Calculated properties

When Ca<sub>2</sub>Mg<sub>3</sub>Ir(10-10) surface (P6<sub>3</sub>/mmc) (10.2 Å film) is calculated with r2SCAN, the γ<sub>surf</sub> is 0.72 J/m^2.